Simulation summary

- Zn2CdMgS3Se (#8): DD-r2SCANH+SOC calculated electronic band gap 3.39 eV